Simulation summary

Q: What does DFT-HSE06 give for a P dopant on a N site (PN) (site 1 of 4) in monoclinic Al2B5N7 (space group C2) (3.57% P substitution)?
A: The calculated largest gap near EF is 4.092 eV and the calculated energy gap between occupied and unoccupied states is 4.092 eV.

Task: estimate the PBEsol+DMFT result for the orthorhombic dicalcium manganate (010) surface (space group Pbam) (film thickness 9.2 Å).
Answer: maximum long-time d-shell magnetic moment in the paramagnetic phase 3.008 Bohr magnetons and maximum short-time (τ = 0) d-shell moment 3.201 Bohr magnetons

Task: estimate the DFT-HSE06 result for the (110) surface of AuGeP2 (space group I-42d) (7.8 Å film).
Answer: IP 5.36 eV

Task: estimate the r2SCAN+SOC result for the monoclinic PdTe5 (100) surface (space group P2/m) (film thickness 20.3 Å).
Answer: work function φ 4.87 eV

Task: estimate the SevenNet-l3i5 (machine-learned potential) result for a neutral missing Sn atom (VSn) in tetragonal Cr2Ni9Sn (space group P4/mmm) (vs. pure elements, 48 atoms/cell).
Answer: formation energy 2.17 eV

Q: What does PBE0 give for the neutral O interstitial (O_i) in cubic Ba2RuH6 (space group Fm-3m) (36-atom simulation cell)?
A: The calculated largest gap near EF is 3.922 eV and the calculated energy gap between occupied and unoccupied states is 3.922 eV.

Q: What does DFT-PBEsol give for cubic ScRhCoIn (space group F-43m)?
A: The average volume per atom is 15.2 Å³ per atom.

Q: What does DFT-r2SCAN give for Ga6P5Sb (space group Cm)?
A: The formation energy from the elements is -0.30 eV per atom.